Compound & Space group & System & Functional & Remark & Seebeck coefficient S at T = 900 K and doping concentration 1e+18 cm⁻³ [uV/K] & Seebeck coefficient S at T = 900 K and doping concentration 1e+19 cm⁻³ [uV/K] & Seebeck coefficient S at T = 900 K and doping concentration 1e+20 cm⁻³ [uV/K] & Seebeck coefficient S at T = 900 K and doping concentration 1e+21 cm⁻³ [uV/K] \\
\hline
tetragonal SrPdF$_4$ & I4/mcm & p-type carriers & r2SCAN+SOC & The undoped crystal's own electrons and holes change the coefficient by 10 μV/K or more up to 10¹⁸ per cm³ at 900 K, and the second set's often at heavier doping and lower temperature too. Those values hang on the gap, and on giving electrons and holes the same relaxation time. r2SCAN usually makes a gap too narrow. HSE06 gives these bands a gap of 3.58 eV; The holes are so heavy that they may hop rather than move in bands, which the calculation assumes & 653 & 650 & 454 & 252 \\
monoclinic Al$_2$Te$_5$ & C2/m & electrons as charge carriers & r2SCAN+SOC & The undoped crystal's own electrons and holes change the coefficient by 10 μV/K or more up to 10¹⁸ per cm³ at 900 K, and the second set's often at heavier doping and lower temperature too. Those values hang on the gap, and on giving electrons and holes the same relaxation time. r2SCAN usually makes a gap too narrow. HSE06 gives these bands a gap of 1.38 eV & -609 & -426 & -242 & -114 \\